The (001) surface of LaTaO4 in I41/a (5.7 Å film) was studied in vdW-DF2, where its EA equals 3.06 eV.
Fe4PtPd in F-43m was studied in PBEsol, where its lattice parameter a equals 6.654 Å.
Cd on the In site (site 5 of 6) in In₆Al₂P₅Sb₃ in Pm, #6 (1 in 12) was studied in r²SCAN+rVV10, where its theoretical energy gap between occupied and unoccupied states equals 0.000 eV.
The (100) surface of AgCu3 in P4/nmm (8.2 Å film) was studied in vdW-DF3-opt2 (remark: doubtful: it includes the strain energy of another functional's geometry), where its E_surf equals 1.59 J m⁻².
Within r2SCAN, the Ni₅Cu (101) surface in P4/mmm, #123 (7.2 Å film) is found to have an average DOS within approximately ±0.2 eV of the Fermi level of 0.968 states/eV per atom, a spin polarisation of the electronic states near the Fermi level of -66.94 % and a maximum site-projected spin moment of 0.882 Bohr magnetons.
Within HSEsol, the RbLaSe₂ (11-20) surface in R-3m, #166 (4.4 Å film) is found to have an ionisation energy of 5.42 eV.
Within r2SCAN, As on the N site in Ti₄SnSiN₂ in P-6m2, #187 (1 in 8) is found to have an average DOS within approximately ±0.4 eV of the Fermi level of 0.590 states/eV per atom.
La₈N₂P₄BiSb in Amm2, #38 was studied in PBEsol, where its cell volume per atom equals 27.8 Å^3/atom.